Q: What does LDA give for TaAgPd (#40) (remark: doubtful: it includes the strain energy of another functional's geometry)?
A: The mixing enthalpy with respect to Cmcm TaPd2 and Cmcm TaAg2 is -36.03 meV atom⁻¹.